Simulation summary

* H-terminated Ge(001)-(2×1), reaction SiH3CH3(g) + H* → SiH2CH3* + H2(g) (exchange with a surface group; the two bonds swap partners) at a surface Ge atom, periodic surface cell, 2.56 nm²: r2SCAN+rVV10 zero-point correction to the activation barrier (from the adsorbed state) -0.06 eV, zero-point correction to the transition-state energy (relative to the separated reactants) -0.03 eV, zero-point correction to the adsorption energy before reaction 0.03 eV, zero-point correction to the reaction energy (from the separated reactants to the separated products) -0.11 eV